Q: What does rVV10 give for SbOBr3 in C2/m?
A: The formation enthalpy is -0.8 eV atom⁻¹.

Task: estimate the DFT (PBEsol) result for α-PbO2-type SnO2 in Pbcn.
Answer: formation enthalpy -1.8 eV atom⁻¹
Experimentally, SnO2 (tetragonal, P42/mnm) has a formation enthalpy of -2.006 eV/atom (298 K).

Q: What does DFT (PBEsol) give for Sc4InN5 in R-3m?
A: The formation enthalpy is -1.6 eV atom⁻¹.

Task: estimate the DFT (PBE) result for SrNbRu2Si2 in P4mm.
Answer: formation enthalpy -0.3 eV atom⁻¹